Task: estimate the LDA result for the (0001) face of hexagonal niobium disilicide (4.4 Å thick film).
Answer: WF 4.58 eV
In experiments on NbSi2 (P6222), the work function is 4.18 eV (298 K).

Q: What does RPBE give for the (010) face of NiCoGeSi (space group P2_1/m, No. 11) (8.1 Å thick film)?
A: The WF is 4.26 eV.